Simulation summary

r²SCAN+D3(BJ)-ATM+SOC predicts that a Si-for-C substitution (Si_C) in monoclinic Ti3CN2 [P21/m, monoclinic] (sublattice concentration 1/4) has a substitution energy of 4.79 eV.
r²SCAN+rVV10 gives cubic Mn2ZnGa (110) [Fm-3m, cubic] (4.1 Å thick film) a near-Fermi-level density of states (DOS, window half-width ≈ 0.2 eV) of 0.594 states/eV per atom and a maximum local spin moment of 4.103 μ_B.
HSE06 gives tetragonal ScRu2Ga2 (100) [P4/mbm, tetragonal] (3.5 Å thick film) a computed band gap of 0.00 eV.
vdW-DF2 gives rhombohedral Mg4PdPtCu6 [R-3m, rhombohedral] (remark: doubtful: it includes the strain energy of another functional's geometry) a formation energy of -0.31 eV/atom.
rev-vdW-DF2 gives a neutral Zn interstitial (Zn_i) in orthorhombic Ca5MgZn2 [Fmmm, orthorhombic] (periodic cell with 32 atoms) a near-Fermi-level density of states (DOS, window half-width ≈ 0.4 eV) of 0.940 states/eV per atom.
r²SCAN+SOC gives tetragonal WAl (001) [P4/nmm, tetragonal] (11.6 Å thick film) a specific surface energy of 1.32 J/m^2.
r2SCAN predicts that trigonal AuAg4In (11-20) [P3m1, trigonal] (8.9 Å thick film) (remark: doubtful) has a near-Fermi-level density of states (DOS, window half-width ≈ 0.2 eV) of 0.351 states/eV per atom.
SCAN+rVV10 predicts that tetragonal PdAg2 (001) [I4/mmm, tetragonal] (17.8 Å thick film) has a near-Fermi-level density of states (DOS, window half-width ≈ 0.2 eV) of 0.344 states/eV per atom.
HSE12 predicts that trigonal BaZnOS (11-20) [P3m1, trigonal] (8.0 Å thick film) has a CBM depth below vacuum of 1.42 eV.
LDA predicts that a 2D sheet of monoclinic Ta2Te2Se [C2/m, monoclinic] (2-layer stack) has a computed band gap of 0.00 eV.
r²SCAN+D3(BJ)-ATM predicts that monoclinic ordered Hf0.75Ti0.25Se2 [P2/m, monoclinic] (remark: doubtful: it includes the strain energy of another functional's geometry) has a formation energy of -1.48 eV/atom.
PET-MAD-S 1.6 (machine-learned potential) predicts that a Bi-for-Pb substitution (Bi_Pb) (site 3 of 5) in monoclinic Pb5SnS2Te4 [Pm, monoclinic] (sublattice concentration 1/10) has a substitution energy of 1.01 eV.
PBEsol gives tetragonal Zr3Se (100) [I-4, tetragonal] (11.0 Å thick film) a near-Fermi-level density of states (DOS, window half-width ≈ 0.2 eV) of 1.104 states/eV per atom.
r2SCAN gives a (311)-oriented surface of damiaoite (PtIn2) (7.7 Å thick film) a mean nearest-neighbour distance of 2.686 Å, a z_max − z_min of the slab's atomic positions of 6.687 Å and a minimum distance between any two atoms of 2.648 Å.
PBEsol predicts that a Li-for-Mg substitution (Li_Mg) (site 1 of 2) in rhombohedral Mg2CoWO6 [R3, rhombohedral] (sublattice concentration 1/8) has a total magnetization of the cell of 13 μ_B and a maximum local spin moment of 2.633 μ_B.
HISS predicts that tetragonal Cs2TcBr4I2 (100) [I4/mmm, tetragonal] (7.8 Å thick film) has a computed band gap of 0.00 eV.
HSE06 gives neutral antisite Cu on the Pd sublattice (Cu_Pd) (next to 3 Cu, 5 In and 3 Ni) in trigonal PdNiCuIn2 [P3m1, trigonal] (periodic cell with 30 atoms) a near-Fermi-level density of states (DOS, window half-width ≈ 0.4 eV) of 0.363 states/eV per atom.
HISS gives orthorhombic K2MgH3F (100) [Immm, orthorhombic] (9.9 Å thick film) an IP of 5.14 eV.
r2SCAN gives a neutral Zn vacancy (site 2 of 4) in Mg3Zn8Ga [Cm] (36-atom cell, from the pure elements) a formation enthalpy of 0.40 eV.
PBEsol predicts that orthorhombic RuNi4 [Immm, orthorhombic] has a near-Fermi-level density of states (DOS, window half-width ≈ 0.2 eV) of 1.563 states/eV per atom.
vdW-DF-cx predicts that a Pb-for-Al substitution (Pb_Al) (site 3 of 4) in rhombohedral Al4Hf2ZrC6 [R3m, rhombohedral] (sublattice concentration 1/16) (remark: doubtful: it includes the strain energy of another functional's geometry) has a substitution energy of 3.87 eV.
WC gives the (110) surface of BaHg2 [Imma] (4.3 Å film) (remark: doubtful) a near-Fermi-level density of states (DOS, window half-width ≈ 0.2 eV) of 0.566 states/eV per atom.
HSE06 gives monoclinic WAs4 [C2/c, monoclinic] a computed band gap of 0.00 eV.
HSE06 predicts that neutral antisite Tl on the Lu sublattice (Tl_Lu) (8-fold site) in hexagonal Lu5Tl3 [P63/mcm, hexagonal] (periodic cell with 32 atoms) has a near-Fermi-level density of states (DOS, window half-width ≈ 0.4 eV) of 0.670 states/eV per atom.
r²SCAN+rVV10 gives Mg substituting for Mn in Rb2MnF5 [P4/mmm] (1 in 4) (remark: doubtful: the cell isn't fully relaxed) a computed largest eigenvalue gap in the neighborhood of the Fermi level of 1.432 eV and a computed energy separation between the highest filled and lowest empty states of 0.000 eV.
PBEsol gives tetragonal SrPd2GaSn (100) [P4/nmm, tetragonal] (6.9 Å thick film) a computed band gap of 0.00 eV.
LDA predicts that orthorhombic ordered Si0.5Ge0.5 (001) [Pnnm, orthorhombic] (H-terminated 7.9 Å slab) has an IP of 4.57 eV.
PBEsol gives orthorhombic RbBeCl3 [Cmc21, orthorhombic] a direction-averaged hole mass m_h (harmonic mean) of 1.850 m₀.
PBEsol gives tetragonal LaMo2Si2C [P4/mmm, tetragonal] a near-Fermi-level density of states (DOS, window half-width ≈ 0.4 eV) of 0.511 states/eV per atom, an isotropic shear modulus μ (Hill approximation) of 109.8 GPa, an aggregate Young's modulus Y (VRH) of 273.8 GPa, an elastic constant C11 of 405.7 GPa, an elastic constant C12 of 91.09 GPa and an elastic constant C13 of 85.80 GPa.
GAM predicts that a neutral Cs vacancy (8-fold site) in Cs3NbO8 [I-42m] (24-atom cell) has a computed largest eigenvalue gap in the neighborhood of the Fermi level of 2.616 eV and a computed energy separation between the highest filled and lowest empty states of 0.000 eV.
r2SCAN gives a Mg-for-Zn substitution (Mg_Zn) in tetragonal Sc2RuZn2 [I4/mmm, tetragonal] (sublattice concentration 1/10) a lattice parameter a of 3.241 Å, a unit-cell parameter c of 16.39 Å, an average of the 4 shortest interatomic distances from the doping site of 2.753 Å and a ΔV_atom/V_atom of 1.679 %.
WC predicts that tetragonal PtAu (110) [P4/nmm, tetragonal] (7.9 Å thick film) has a near-Fermi-level density of states (DOS, window half-width ≈ 0.2 eV) of 0.862 states/eV per atom.